| Crystal | Symmetry | Case | Theory | Remark | Result |
|---|---|---|---|---|---|
| monoclinic CaAg2SiSTe3 | Cm, no. 8 | - | DD-PBE0 | - | calculated min. direct gap 2.104 eV |
| KHSe | R3m | - | optPBE-vdW | without LO-TO splitting | highest optical phonon frequency at Γ 2239 cm⁻¹ |
| tetragonal CaInN | P4/nmm, no. 129 | - | DFT (LDA) | - | calculated band gap 0.0 eV |
| In2Ga2P3As | Cmm2 | - | PET-OMAD-S (machine-learned potential) | without LO-TO splitting | highest optical phonon frequency at Γ 328 cm⁻¹ |
| monoclinic HfVI6 | C2/m, no. 12 | (0001)-plane biaxial strain: +1.5% | r2SCAN+D3(BJ)-ATM | - | calculated band gap 1.5 eV |
| TiMo3CN3 | Pm-3m | on the lattice of TiNb3CN3 | HSEsol | - | density of states N(E) averaged over approximately EF ± 0.2 eV 0.490 states/eV per atom |
| orthorhombic Al2NP | Pmc21, no. 26 | pressurized to 12 GPa | r2SCAN+D3(BJ) | - | atomic volume 13 Å^3/atom |
| monoclinic Bi3SbS4Te2 | Pm, no. 6 | - | rVV10 | doubtful | CBM effective mass 0.17 m0 |
| Sn3Ge8Pb | P3m1 | - | MACE-MPA-0 (machine-learned potential) | without LO-TO splitting | highest optical phonon frequency at Γ 230 cm⁻¹ |
| rhombohedral CdMg6S7 | R3m, no. 160 | - | PET-MAD-S 1.6+D3(BJ) (machine-learned potential) | - | bulk modulus B 60 GPa |
| GeSbSe3 | R3m | on the lattice of GeSbTe3 | rVV10 | - | lowest ω_opt(Γ) (< 0 if imaginary) -26.87 cm⁻¹ |
| trigonal VSTe | P3m1, no. 156 | at the lattice parameters of SnSTe | HSE06+D3(BJ) | - | density of states N(E) averaged over approximately EF ± 0.2 eV 0.429 states/eV per atom; degree of spin polarisation around EF 38.93 %; largest atomic spin magnetic moment 1.856 Bohr magnetons |
| Cr7Ir | I4/mmm | - | DFT-r2SCAN | doubtful | lowest ω_opt(Γ) (< 0 if imaginary) 153.8 cm⁻¹ |
| tetragonal NiZnSi | P42/mmc, no. 131 | - | SevenNet-0 (machine-learned potential) | - | ΔEf -0.2 eV/atom |
| 1T-PdSe2 | P-3m1, no. 164 | +2% strain along [0001], no Poisson relaxation | rev-vdW-DF2 | - | density of states N(E) averaged over approximately EF ± 0.2 eV 0.424 states/eV per atom; mean Fermi velocity ⟨vF⟩ 5.071 10⁵ m/s; strain energy 1.446 meV/atom; uniaxial stress (tension positive) 1.089 GPa |
| cubic Mn6InGaC2 | Fm-3m, no. 225 | - | SCAN+rVV10 | - | total magnetic moment per atom 2.0 Bohr magnetons per atom |